DFT results

[HSE06@PBE] rock-salt CsCl, (001) facet, film thickness 10.4 Å: electron affinity χ = 0.89 eV
[GGA-PBEsol] TiHfC [R3m, No. 160], (112̄0) facet, film thickness 7.9 Å: work function φ = 3.17 eV
[r²SCAN] MgPbSeTe [R3m]: reciprocal of the direction-averaged inverse hole effective mass = 0.297 m0
[rSCAN] NbTa₂B₂ [P4/mbm, No. 127] (remark: doubtful: it includes the strain energy of another functional's geometry): E_f = -0.72 eV atom⁻¹
[r²SCAN] Ru₂VTa [P4/mmm, No. 123]: E_f = -0.33 eV atom⁻¹
[LDA] GaAlIn₂As₃Sb [Pm, No. 6], neutral In_{Sb}, vs. pure elements, 32 atoms/cell: formation energy E_f = 1.19 eV
[GGA-PBE] Ti₂ZrHfSi₈ [Cm, No. 8] (remark: doubtful: it includes the strain energy of another functional's geometry): E_f = -0.57 eV atom⁻¹
[PET-OMat-S (machine-learned potential)] NiSnSb2 [R3m], Fe substituting for Ni, 1 in 7: substitution energy = 0.89 eV
[SevenNet-0 (machine-learned potential)] ZnBe₃O₄ [Amm2, No. 38]: lowest optical phonon frequency at Γ (imaginary shown as negative) = 100.4 cm-1
[GGA-PBE] Al₄Co [R3̄m, No. 166]: electronic DOS in a window of about ±0.4 eV centered on the Fermi energy = 0.533 states/eV per atom, spin polarization near the Fermi level = -15.34 %, maximum site-projected spin moment = 0.626 μ_B
[MACE-MPA-0 (machine-learned potential)] InSc₃O₆ [Pc, No. 7]: K_0 = 165 GPa
[GGA-PBEsol] Ga₆AsN₅ [P31m, No. 157]: density = 6.073 g/cm^3, mean distance to the closest neighbouring atom = 1.991 Å, a = 5.742 Å, unit-cell parameter c = 5.394 Å, average distance from N to its 4 nearest neighbors = 1.978 Å, average distance from As to its 4 nearest neighbors = 2.349 Å